L12 NiPt3 (Pm-3m) was studied in TM (remark: doubtful), where its magnetic moment per atom equals 0.35 μB/atom.

NiCu$_{2}$SiSe$_{2}$Te$_{2}$ (#5) was studied in LDA, where its mean atomic volume equals 21.7 Å3/atom.

BaScAgTeSe2 (Cmc21) was studied in PBEsol, where its formation energy equals -1.35 eV atom⁻¹.

Within PBEsol, Cs2GeS3 (C2/m) is found to have a one-third of the trace of the high-frequency dielectric tensor of 3.811 and a polarization-averaged long-wavelength refractive index of 1.952.